DFT results

Sn5MgO6 (P4mm, No. 99), +3% biaxial strain in the (001) plane
functional: rev-vdW-DF2
out-of-plane strain ε⊥ for the (001) orientation: -3.513 %

ordered Cd0.25Hg0.75Br2 (P-42m, No. 111), -1% biaxial strain in the (001) plane
functional: PBE+D3(BJ)
out-of-plane strain ε⊥ for the (001) orientation: 1.587 %

Ge2SiN4 (I-42d), -2.4% biaxial strain in the (001) plane
functional: PBEsol
out-of-plane strain ε⊥ for the (001) orientation: 2.794 %

ordered Hf0.5Zr0.5GeO4 (I-4m2, No. 119), -3% biaxial strain in the (001) plane
functional: PBEsol
out-of-plane strain ε⊥ for the (001) orientation: 2.161 %

K2PtBr4 (P4/mmm), +2.4% biaxial strain in the (001) plane
functional: PBE
out-of-plane strain ε⊥ for the (001) orientation: -1.238 %

MnCoCu2O4 (I-4m2, No. 119), +1% biaxial strain in the (001) plane
functional: PBEsol
out-of-plane strain ε⊥ for the (001) orientation: -1.360 %

NaLi2CuO2 (I4mm), -1.5% biaxial strain in the (001) plane
functional: PBEsol
out-of-plane strain ε⊥ for the (001) orientation: 1.097 %

SnAlPr (I4_1md, No. 109), -1.5% biaxial strain in the (001) plane
functional: PBE
out-of-plane strain ε⊥ for the (001) orientation: 1.095 %